Computed values

- wurtzite gallium nitride (P6_3mc, hexagonal), nearest-neighbor Mg_{Ga}–Li_{i} pair, charge 0, atom: N with 1 Li at 1.94 Å, 3 Ga at 1.94 to 1.95 Å and 1 Mg at 2.11 Å, 1.9 Å from the defect: PBEsol ΔSCF on r2SCAN geometries (remark: such values missed their lab check) change in nitrogen 1s binding energy from its perfect-crystal value -0.34 eV
- fluorinated wurtzite ZnO(10-10), with 11.9 F per nm², N atom (bonded to 2 C, and to Zn of the surface) of intact adsorbed pyridine, coverage 0.75 per nm²: HSE06 ΔSCF on r2SCAN+rVV10 geometries (remark: not checked against measurements; the surface is metastable, as it has a lower form; a bond of the surface opens) N 1s BE shift from N bonded to 2 C in gaseous pyridine 2.05 eV
- hydroxylated monoclinic ZrO2 (001) facet with 7.5 μ-OH groups per nm², N atom (in C8H24N4Ta; bonded to 2 C and Ta, and to Zr of the surface; one of 2 alike) of the adsorbed product of the step O-H* + Ta(NMe2)5 → O-Ta(NMe2)4* + HNMe2, adsorbed at an areal density of 0.93/nm²: HSE06 ΔSCF on r2SCAN+rVV10 geometries (remark: not checked against measurements; the product may have lower forms) core-level N 1s binding-energy shift relative to N bonded to 2 C and Ta in gaseous Ta(NMe2)5, a mean over 5 such atoms -0.22 eV
- TiN(111)/o-Hf0.5Zr0.5O2/TiN(111) capacitor, N atom (bonded to 6 Ti at 2.06 to 2.13 Å; 3.0 Å from the defect's centre; 1.2 Å into the electrode from the electrode's outer plane that the polarization points towards) at O on N's site (1.2 Å into the electrode from the electrode's outer plane that the polarization points towards) in a stack: LAK ΔSCF on r2SCAN geometries (remark: atoms' shifts narrowly missed their lab check; one small model of the interface; the stack's own moments are left out) N 1s BE shift vs. the same atom without the defect 0.15 eV
- fluorine-terminated m-HfO2(001) with a bridging F density of 7.6 nm⁻², N atom (bonded to 2 C and Hf, and to Hf of the surface; one of 2 alike) of intact adsorbed HfCp(NMe2)3, adsorbed at an areal density of 0.95/nm²: r2SCAN ΔSCF on r2SCAN+rVV10 geometries (remark: not checked against measurements; one of several forms of this termination; the surface is metastable, as it has a lower form) core-level N 1s binding-energy shift relative to N bonded to 2 C and Hf in gaseous HfCp(NMe2)3, a mean over 3 such atoms 0.55 eV, initial-state contribution to the N 1s core-level binding-energy shift relative to N bonded to 2 C and Hf in gaseous HfCp(NMe2)3, averaged over 3 such atoms 1.61 eV, ΔEFS, final-state part of the N 1s CLS referenced to N bound to 2 C and Hf in gaseous CpHf(NMe2)3, mean of 3 such atoms -1.06 eV
- TiN(001)/a-SiO2/TiN(001) MIM structure with 1.7 added oxygen atoms per nm², N atom (bonded to 6 Ti at 2.06 to 2.19 Å; 2.0 Å from the defect's centre; 4.2 Å into the electrode from the electrode's other outer plane) at interstitial H (3.2 Å into the electrode from the electrode's outer plane) in a stack: r2SCAN ΔSCF (remark: atoms' shifts narrowly missed their lab check; one small model of the interface) N 1s BE shift vs. the same atom without the defect -0.17 eV
- beta-silicon nitride (P6_3/m, hexagonal), Au_{Si} center, charge -3, atom: N with 2 Si at 1.67 to 1.71 Å and 1 Au at 2.05 Å, 2.1 Å from the defect: r2SCAN ΔSCF (remark: such values missed their lab check) N 1s XPS chemical shift vs. the equivalent site in the defect-free crystal -2.77 eV, N 1s core-level shift with respect to the site-averaged pristine bulk value -2.67 eV, N 1s initial-state CLS vs. the equivalent site in defect-free bulk -2.32 eV, core-hole screening component of the nitrogen 1s XPS chemical shift vs. the same crystallographic site in the defect-free crystal -0.45 eV
- clean Al(111), N atom (in NH2; bonded to 2 H, and to 2 Al of the surface) of the adsorbed product of the step NH3 → NH2* + H* (NH3 dissociates at a bond to H), adsorbed at an areal density of 0.91/nm²: r2SCAN ΔSCF on r2SCAN+rVV10 geometries (remark: not checked against measurements; the product may have lower forms) N 1s BE shift from N with 3 bonded H neighbors in NH3 vapor (WF of the adsorbate-free surface added) -2.88 eV, initial-state N 1s binding energy shift (vs. N bound to 3 H in gaseous NH3, work function of the adsorbate-free surface added) 1.32 eV, final-state (FS) term of the N 1s CLS (ref. N bound to 3 H in NH3 gas, adsorbate-free surface WF added) -4.20 eV
- bare anatase-phase TiO2 (101) substrate, N atom (bonded to 2 C and Si, and to Ti of the surface) of intact adsorbed SiMe3(NMe2), adsorbed at an areal density of 0.86/nm²: HSE06 ΔSCF on r2SCAN+rVV10 geometries (remark: not checked against measurements) N 1s binding energy shift vs. N bound to 2 C and Si in gas-phase DMATMS 0.63 eV
- α-cristobalite SiO2(101) with 4.9 single silanols per nm², N atom (in C9H17HfN2; bonded to 2 C and Hf; accepting an H bond from O; one of 2 alike) of the adsorbed product of the step O-H* + HfCp(NMe2)3 → O-Hf(C5H5)(NMe2)2* + HNMe2, coverage 0.61 per nm²: HSE06 ΔSCF on r2SCAN+rVV10 geometries (remark: not checked against measurements; the product may have lower forms) core-level N 1s binding-energy shift relative to N bonded to 2 C and Hf in gaseous HfCp(NMe2)3, a mean over 3 such atoms 0.70 eV